Calculated properties

formula	method	remark	result
film of crystalline W3TaN4 on a-HfO2, interfacial oxygen 2 nm⁻²	r²SCAN with HSE06 band edges	a learned potential made the glass; doubtful	Schottky barrier Φ_p 3.019 eV
Ba3Al on amorphous Al2O3	r²SCAN with HSE06 band edges	a learned potential made the glass; doubtful	Schottky barrier Φ_p 5.11 eV
film of crystalline HfYN2 on a-HfO2, interfacial oxygen 7 nm⁻²	r²SCAN with HSE06 band edges	a learned potential made the glass; doubtful	Schottky barrier Φ_p 2.172 eV
film of crystalline Os3W on a-ZrO2, interfacial oxygen 2 nm⁻²	r²SCAN with HSE06 band edges	a learned potential made the glass; doubtful	Schottky barrier Φ_p 3.374 eV
amorphous Zr0.7Nb0.3O2.15 on 4H-SiC	r²SCAN with hybrid band edges	a learned potential made the glass	valence band step from Zr0.7Nb0.3O2.15 to 4H-SiC 1.996 eV
film of crystalline Zr3Nb on a-Al2O3, interfacial oxygen 2 nm⁻²	r²SCAN with HSE06 band edges	a learned potential made the glass; doubtful	Schottky barrier Φ_p 4.61 eV
a-Nb0.7Ga0.3O2.2/GaN	r²SCAN with hybrid band edges	a learned potential made the glass	valence band step from Nb0.7Ga0.3O2.2 to GaN 1.368 eV
amorphous Al0.9Ga0.1O0.91N0.39 on GaN	r²SCAN with hybrid band edges	a learned potential made the glass	valence band step from Al0.9Ga0.1O0.91N0.39 to GaN 0.097 eV
film of Zr3Be on a-SiO2	r²SCAN with HSE06 band edges	a learned potential made the glass; doubtful	Schottky barrier Φ_p 5.667 eV
a-Ta0.9La0.1O2.4/4H-SiC	r²SCAN with hybrid band edges	a learned potential made the glass	valence band step from Ta0.9La0.1O2.4 to 4H-SiC 2.033 eV
film of crystalline HfWC2 on a-Al2O3, interfacial oxygen 4.5 nm⁻²	r²SCAN with HSE06 band edges	a learned potential made the glass; doubtful	Schottky barrier Φ_p 4.268 eV
film of largely disordered Tl on a-HfO2	r²SCAN with HSE06 band edges	a learned potential made the glass; doubtful	Schottky barrier Φ_p 4.049 eV